DFT results

HCOOH* → HCO* + OH* on (CH3)3CN/Mo(110) ((CH3)3CN precoverage = 2.9 nm⁻²), 1.75 nm² of surface per periodic cell; harmonic transition-state theory on RPBE//rev-vdW-DF2 (remark: the reactant is unbound in this method, so this means little); log10 kf(200 °C) in s⁻¹: 9.6; log10 kf(300 °C) in s⁻¹: 10.2; log10 kf(400 °C) in s⁻¹: 10.7
the reaction C2H5* → CH3CH* + H* on Al/Cu-terminated θ-CuAl2(101); harmonic transition-state theory on r2SCAN+rVV10//rev-vdW-DF2 (remark: the same calculation in rev-vdW-DF2 missed its lab check on barriers); log10 kf(200 °C) in s⁻¹: 0.8; log10 kf(300 °C) in s⁻¹: 2.9; log10 kf(400 °C) in s⁻¹: 4.3; log10 of the reverse rate coefficient in s⁻¹ per surface site at 300 °C, for unit coverages of the reacting species: 6.6
reaction Ir(CH2CHCHCH2)(Cp)* + O* → Ir(Cp)* + CH2CHCHCH2O* on Ir(211) precovered with 7.7 O per nm², 1.82 nm² of surface per periodic cell; harmonic transition-state theory on r2SCAN+rVV10//rev-vdW-DF2 (remark: the same calculation in rev-vdW-DF2 missed its lab check on clean surfaces' barriers; the barrier may be too high, as the path starts above the reactants' lowest state; the barrier may be too low, as DFT didn't follow the whole path; DFT didn't follow the whole path; may be too fast, as any rise to the separated fragments isn't counted); log10(kf/s⁻¹) at 200 °C, per site at unit coverages: -7.8; log10(kf/s⁻¹) at 300 °C, per site at unit coverages: -4.0; log10(kf/s⁻¹) at 400 °C, per site at unit coverages: -1.3
zinc-assisted abstraction RuCl4* + Zn* → RuCl3* + ZnCl* on Ru(0001) precovered with 15.7 Zn per nm², 1.02 nm² of surface per periodic cell; harmonic transition-state theory on r2SCAN+rVV10//rev-vdW-DF2 (remark: the same calculation in rev-vdW-DF2 missed its lab check on clean surfaces' barriers; the path's real top is probably higher; the barrier may be too low, as DFT didn't follow the whole path; only an estimate, as no saddle converged; may be too fast, as any rise to the separated fragments isn't counted); log10(kf/s⁻¹) at 200 °C, per site at unit coverages: 10.5; log10(kf/s⁻¹) at 300 °C, per site at unit coverages: 11.0; log10(kf/s⁻¹) at 400 °C, per site at unit coverages: 11.3
the reaction Al(CH3)2Cl* → Al(CH3)2* + Cl* on Al-terminated RuAl(100) precovered with 14.9 Al per nm², 1.07 nm² cell; harmonic transition-state theory on optB88-vdW//rev-vdW-DF2 (remark: the same calculation in rev-vdW-DF2 missed its lab check on clean surfaces' barriers; the layer is metastable; may be too fast, as any rise to the separated fragments isn't counted); log10 kf(200 °C) in s⁻¹: 10.8; log10 kf(300 °C) in s⁻¹: 11.3; log10 kf(400 °C) in s⁻¹: 11.6; log10 of the probability of reaction per surface impingement from the gas at 300 °C: 0.0
the reaction MoO2Br2* + SiI3* → MoO2Br* + SiBrI3* on Mo/Si-terminated tetragonal MoSi2(110); harmonic transition-state theory on optB88-vdW//rev-vdW-DF2 (remark: the same calculation in rev-vdW-DF2 missed its lab check on barriers; a much lower path may exist); log10(kf/s⁻¹) at 200 °C, per site at unit coverages: 0.0; log10(kf/s⁻¹) at 300 °C, per site at unit coverages: 2.3; log10(kf/s⁻¹) at 400 °C, per site at unit coverages: 3.9; log10 of the reverse rate coefficient in s⁻¹ per surface site at 300 °C, for unit coverages of the reacting species: 7.7
H2* → 2 H* on Rh(211) with 2.2 nm⁻² of preadsorbed MeCp, 1.78 nm² of surface per periodic cell; harmonic transition-state theory on r2SCAN+rVV10//rev-vdW-DF2 (remark: the same calculation in rev-vdW-DF2 missed its lab check on clean surfaces' barriers; an adsorbed state may be short-lived; it may split as it lands; no saddle, as the path falls straight to the products; the slab's lower magnetic state isn't used); log10 kf(200 °C) in s⁻¹: 12.8; log10 kf(300 °C) in s⁻¹: 12.8; log10 kf(400 °C) in s⁻¹: 12.8
elementary step SiH2Cl2* → SiH2Cl* + Cl* on RuSi(110) (CsCl structure, Ru/Si termination) precovered with 7.2 Cl nm⁻², 0.97 nm² of surface per periodic cell; harmonic transition-state theory on RPBE//rev-vdW-DF2 (remark: the layer rearranges into a higher form than its reference, and a lower one may exist; the saddle has no imaginary mode on a rigid slab; the surface itself rearranges; the saddle is mainly another motion than the bond's breaking; the reactant is unbound in this method, so this means little); log10 kf(200 °C) in s⁻¹: 4.3; log10 kf(300 °C) in s⁻¹: 5.8; log10 kf(400 °C) in s⁻¹: 6.9
SiH2(CH3)2* → SiH(CH3)2* + H* on Ni(111); harmonic transition-state theory on RPBE//rev-vdW-DF2 (remark: it probably has a faster way to split; no saddle was found on the path; the reactant is unbound in this method, so this means little); log10 kf(200 °C) in s⁻¹: 12.9; log10 kf(300 °C) in s⁻¹: 13.0; log10 kf(400 °C) in s⁻¹: 13.1
the reaction MoF5* + SiCl3* → MoF4* + SiCl3F* on Si-terminated Mo5Si3(110); harmonic transition-state theory on rev-vdW-DF2 (remark: this method missed its lab check on barriers; a much lower path may exist; further bonds break past the saddle); log10(kf/s⁻¹) at 200 °C, per site at unit coverages: -3.1; log10(kf/s⁻¹) at 300 °C, per site at unit coverages: -0.3; log10(kf/s⁻¹) at 400 °C, per site at unit coverages: 1.7; log10 of the reverse rate coefficient in s⁻¹ per surface site at 300 °C, for unit coverages of the reacting species: 3.2
reaction SiH3N(CH3)2* → N(CH3)2* + SiH3* on Co/Si-terminated CoSi(100) precovered with 3.4 N(CH3)2 per nm², 1.17 nm² of surface per periodic cell; harmonic transition-state theory on optB88-vdW//rev-vdW-DF2 (remark: the same calculation in rev-vdW-DF2 missed its lab check on clean surfaces' barriers; the layer rearranges into a higher form than its reference, and a lower one may exist; it may split as it lands; the barrier may be too high, as the path starts above the reactants' lowest state; may be too fast, as any rise to the separated fragments isn't counted); log10 kf(200 °C) in s⁻¹: -3.2; log10 kf(300 °C) in s⁻¹: -0.4; log10 kf(400 °C) in s⁻¹: 1.5
reaction ZrCp2Cl2* + AlCl2* → ZrCp2Cl* + AlCl3* on Al-terminated D023-ZrAl3(110); harmonic transition-state theory on rev-vdW-DF2 (remark: this method missed its lab check on barriers; a lower minimum lies just before the saddle); log10(kf/s⁻¹) at 200 °C, per site at unit coverages: 13.0; log10(kf/s⁻¹) at 300 °C, per site at unit coverages: 13.1; log10(kf/s⁻¹) at 400 °C, per site at unit coverages: 13.1
COH(ads) → CO(ads) + H(ads) on C54-TiSi2(131) (Si/Ti termination, a < b < c); harmonic transition-state theory on rev-vdW-DF2 (remark: this method missed its lab check on barriers); log10 kf(200 °C) in s⁻¹: 7.6; log10 kf(300 °C) in s⁻¹: 8.6; log10 kf(400 °C) in s⁻¹: 9.2; log10 of the reverse rate coefficient in s⁻¹ per surface site at 300 °C, for unit coverages of the reacting species: -0.4
elementary step SiCl3I* → SiCl2I* + Cl* at the Co/Si-terminated (110) surface of CoSi2; harmonic transition-state theory on r2SCAN+rVV10//rev-vdW-DF2 (remark: the same calculation in rev-vdW-DF2 missed its lab check on barriers; a lower path, on which other bonds change too, may exist); log10 kf(200 °C) in s⁻¹: 2.4; log10 kf(300 °C) in s⁻¹: 4.3; log10 kf(400 °C) in s⁻¹: 5.7; log10 of the reverse rate coefficient in s⁻¹ per surface site at 300 °C, for unit coverages of the reacting species: -7.7; log10 of the probability of reaction per surface impingement from the gas at 300 °C: -5.7
conversion of adsorbed SiH4 and adsorbed iodine into adsorbed SiH3 and adsorbed HI on Si/Ti-terminated Ti5Si3(0001); harmonic transition-state theory on RPBE//rev-vdW-DF2 (remark: the program warned about an electronic state; a much lower path may exist; the path's real top is probably higher; only an estimate, as no saddle converged); log10(kf/s⁻¹) at 200 °C, per site at unit coverages: -19.3; log10(kf/s⁻¹) at 300 °C, per site at unit coverages: -13.5; log10(kf/s⁻¹) at 400 °C, per site at unit coverages: -9.4; log10 of the reverse rate coefficient in s⁻¹ per surface site at 300 °C, for unit coverages of the reacting species: 5.7
reaction Hf(CH3O)(MeCp)2(CH3)(NH)* → Hf(CH3O)(MeCp)2(CH3)* + NH* on Hf/N-terminated HfN(100); harmonic transition-state theory on r2SCAN+rVV10//rev-vdW-DF2 (remark: the same calculation in rev-vdW-DF2 missed its lab check on barriers); log10 kf(200 °C) in s⁻¹: -5.4; log10 kf(300 °C) in s⁻¹: -2.3; log10 kf(400 °C) in s⁻¹: -0.1; log10 of the reverse rate coefficient in s⁻¹ per surface site at 300 °C, for unit coverages of the reacting species: -1.3